First-principles data

Compound  Space group  Case  Method  Remark  Result
CoRu  R-3m  (11-20) surface plane, 7.7 Å film  r²SCAN  doubtful  work function φ 4.44 eV
TiNbMo2  Imm2  (010) surface plane, 6.6 Å film  MACE-MPA-0 (machine-learned potential)  -  surface energy 2.42 J m-2
HfZrN2S  Cm  -  r²SCAN  -  ρ 7.749 g/cm³; mean nearest-neighbour distance 2.217 Å; cell length a 14.23 Å; unit cell dimension b 3.444 Å; c-axis lattice parameter 8.726 Å; lattice angle β of the conventional cell 97.60 deg
ordered Mg0.75Zn0.25O  R-3m  (11-20) surface plane, 7.6 Å film  PBE+D3(BJ)  -  CBM depth below vacuum 2.99 eV
ordered Sn0.75Ge0.25O2  Pmmm  bismuth atom occupying a tin lattice site (Bi(Sn)) (site 3 of 3), 1 in 6  B3LYP  -  computed largest energy gap near the Fermi level 1.250 eV; computed energy gap between occupied and unoccupied states 0.000 eV
Bi2Sb4Te9  P-1  iodine atom occupying a tellurium lattice site (I(Te)) (site 3 of 5), 1 in 18  PBE+D3(BJ)  -  cell length a 4.360 Å; unit cell dimension b 10.31 Å; c-axis lattice parameter 11.47 Å; ⟨d⟩ from the doped site to its 3 NNs 3.224 Å; relative change in volume per atom 0.921 %
MnP-type NiGe  -  (001) surface plane, 5.7 Å film  LDA  -  work function φ 4.46 eV
SnGeSiN4  P21/m  (010) surface plane, 6.2 Å film  SevenNet-l3i5 (machine-learned potential)  -  surface energy 1.62 J m-2
YSc2InN4  I4/mmm  neutral yttrium vacancy defect (Vac(Y)), 32-atom cell  LDA  doubtful: the moment doesn't fit the electron count, so bands are partly filled on this k-mesh  total magnetic moment per cell 1.317 μB; max. atomic spin moment ms 0.205 μB
Ti2CoAuGe2  Pmn21  (100) surface plane, 3.8 Å film  GGA-PBEsol  -  CBM depth below vacuum 4.48 eV
TiMoSe2Te2  P3m1  bismuth atom occupying a tellurium lattice site (Bi(Te)) (next to 3 Ti), 1 in 8  r2SCAN+rVV10  -  density of states within about 0.4 eV of the Fermi energy 0.382 states/eV per atom
Al3InGa4O12  P-3m1  -  GGA-PBE  doubtful  reciprocal of the direction-averaged inverse hole effective mass 0.969 m₀
KLi4NbO5  P-1  Mo substituting for Nb, 1 in 4  GGA-PBEsol  doubtful  max. atomic spin moment ms 0.401 μB
NbFeSb  F-43m  (110) surface plane, 8.3 Å film  PET-OMat-S (machine-learned potential)  -  surface energy 1.71 J m-2
InGaO3  R-3  (0001) surface plane, 19.1 Å film  PBE+D3(BJ)  -  CBM depth below vacuum 4.67 eV
CdHg2Te3  Imm2  (010) surface plane, 20.7 Å film  GGA-PBEsol  -  ionization potential 5.00 eV